Simulation summary

crystal	space group	case	functional	S (p-type, 10²¹ cm⁻³, 600 K, 1/τ ∝ DOS) [μV/K]
rhombohedral CaSiH$_6$	R-3m	temperature: 600, doping: 21	scattering in proportion to the density of states in r2SCAN with spin-orbit coupling	81